Simulation summary

## monoclinic Ga2O3, Ti_Ga, Ga_oct site, charge state +1, n_def = 1 × 10²⁰ cm⁻³, scattering by free carriers not included
PBEsol (partly with r2SCAN force constants) + T-matrix and Boltzmann transport results
remark: the same calculation in r2SCAN missed its lab check on dopants that give free carriers; the defect's scattering is probably a little low; the change in the bonds probably reaches beyond the atoms calculated
average defect scattering rate of 1.5 THz phonons from the force-constant difference alone: 0.39 ns⁻¹
average defect scattering rate of 2 THz phonons from the force-constant difference alone: 2.0 ns⁻¹
average defect scattering rate of 3 THz phonons from the force-constant difference alone: 18 ns⁻¹
average defect scattering rate of 4 THz phonons from the force-constant difference alone: 39 ns⁻¹
average defect scattering rate of 6 THz phonons from the force-constant difference alone: 28 ns⁻¹

## 4H-SiC, Mn_i, 4H host, 1×10²⁰ defects per cm³ in charge state +1, scattering by free electrons and holes omitted
HSE06 (partly with r2SCAN force constants) + T-matrix and Boltzmann transport results
remark: the same calculation in r2SCAN missed its lab check on dopants that give free carriers; the defect's scattering is probably a little low
average defect scattering rate of 2 THz phonons from the force-constant difference alone: 0.046 ns⁻¹
average defect scattering rate of 3 THz phonons from the force-constant difference alone: 0.24 ns⁻¹
average defect scattering rate of 4 THz phonons from the force-constant difference alone: 0.74 ns⁻¹
average defect scattering rate of 6 THz phonons from the force-constant difference alone: 4.4 ns⁻¹
average defect scattering rate of 8 THz phonons from the force-constant difference alone: 45 ns⁻¹
average defect scattering rate of 12 THz phonons from the force-constant difference alone: 95 ns⁻¹

## zinc-blende InP, Al_i, net charge +3 per defect, number density 1 x 10^20/cm^3, scattering by free charge carriers excluded
HSE06 (partly with r2SCAN force constants) + T-matrix and Boltzmann transport results
remark: the same calculation in r2SCAN missed its lab check on dopants that give free carriers; the defect's scattering is probably a little low
average defect scattering rate of 0.5 THz phonons from the force-constant difference alone: 0.011 ns⁻¹
average defect scattering rate of 1 THz phonons from the force-constant difference alone: 0.65 ns⁻¹
average defect scattering rate of 1.5 THz phonons from the force-constant difference alone: 22 ns⁻¹
average defect scattering rate of 2 THz phonons from the force-constant difference alone: 90 ns⁻¹
average defect scattering rate of 3 THz phonons from the force-constant difference alone: 64 ns⁻¹

## wurtzite ZnO, P_O, 1 × 10²⁰ cm⁻³ neutral defects, each with 1 unpaired spin
PBEsol (partly with r2SCAN force constants) + T-matrix and Boltzmann transport results
remark: the same calculation in r2SCAN missed its lab check; leaves out scattering by the defect's spin or reorientation; the change in the bonds probably reaches beyond the atoms calculated; the longest shear waves are probably too slow; sensitive to a small gap between the defect's levels
average defect scattering rate of 0.5 THz phonons from the force-constant difference alone: 0.23 ns⁻¹
average defect scattering rate of 1 THz phonons from the force-constant difference alone: 3.1 ns⁻¹

## wurtzite GaN in P6_3mc, Ti_Ga, net charge +1 per defect, number density 1 x 10^20/cm^3, scattering by free charge carriers excluded
PBEsol (partly with r2SCAN force constants) + T-matrix and Boltzmann transport results
remark: the same calculation in r2SCAN missed its lab check on dopants that give free carriers; the defect's scattering is probably a little low; from a small supercell, whose images affect the defect strongly
average defect scattering rate of 1 THz phonons from the force-constant difference alone: 0.029 ns⁻¹
average defect scattering rate of 1.5 THz phonons from the force-constant difference alone: 0.14 ns⁻¹
average defect scattering rate of 2 THz phonons from the force-constant difference alone: 0.44 ns⁻¹
average defect scattering rate of 3 THz phonons from the force-constant difference alone: 1.9 ns⁻¹
average defect scattering rate of 4 THz phonons from the force-constant difference alone: 6.0 ns⁻¹
average defect scattering rate of 6 THz phonons from the force-constant difference alone: 13 ns⁻¹

## cubic BAs in F-43m, Fe_i, charge q = 0, 2S = 2, n_def = 1×10²⁰ cm⁻³
PBEsol (partly with r2SCAN force constants) + T-matrix and Boltzmann transport results
remark: the same calculation in r2SCAN missed its lab check; leaves out scattering by the defect's spin or reorientation; from a small supercell, whose images affect the defect strongly
average defect scattering rate of 1.5 THz phonons from the force-constant difference alone: 0.11 ns⁻¹
average defect scattering rate of 2 THz phonons from the force-constant difference alone: 0.41 ns⁻¹
average defect scattering rate of 3 THz phonons from the force-constant difference alone: 3.8 ns⁻¹
average defect scattering rate of 4 THz phonons from the force-constant difference alone: 38 ns⁻¹
average defect scattering rate of 6 THz phonons from the force-constant difference alone: 60 ns⁻¹
average defect scattering rate of 8 THz phonons from the force-constant difference alone: 59 ns⁻¹

## zinc-blende GaAs, C_Ga, net charge -1 per defect, number density 1 x 10^20/cm^3, scattering by free charge carriers excluded
PBEsol (partly with r2SCAN force constants) + T-matrix and Boltzmann transport results
remark: the same calculation in r2SCAN missed its lab check on dopants that give free carriers; the defect's scattering is probably a little low; from a small supercell, whose images affect the defect strongly; the force constants are rough
average defect scattering rate of 0.5 THz phonons from the force-constant difference alone: 0.070 ns⁻¹
average defect scattering rate of 1 THz phonons from the force-constant difference alone: 1.4 ns⁻¹
average defect scattering rate of 1.5 THz phonons from the force-constant difference alone: 13 ns⁻¹
average defect scattering rate of 2 THz phonons from the force-constant difference alone: 30 ns⁻¹
average defect scattering rate of 3 THz phonons from the force-constant difference alone: 20 ns⁻¹
average defect scattering rate of 4 THz phonons from the force-constant difference alone: 21 ns⁻¹

## C in Fd-3m, W_C, charge q = 0, 2S = 2, n_def = 1×10²⁰ cm⁻³
r2SCAN + T-matrix and Boltzmann transport results
remark: this method missed its lab check; leaves out scattering by the defect's spin or reorientation
average defect scattering rate of 4 THz phonons from the force-constant difference alone: 0.58 ns⁻¹
average defect scattering rate of 6 THz phonons from the force-constant difference alone: 3.2 ns⁻¹
average defect scattering rate of 8 THz phonons from the force-constant difference alone: 13 ns⁻¹
average defect scattering rate of 12 THz phonons from the force-constant difference alone: 220 ns⁻¹
average defect scattering rate of 16 THz phonons from the force-constant difference alone: 200 ns⁻¹
average defect scattering rate of 24 THz phonons from the force-constant difference alone: 120 ns⁻¹